Simulation summary

## MgZnSe2 in Cmmm
WC results
me*: 0.15 m0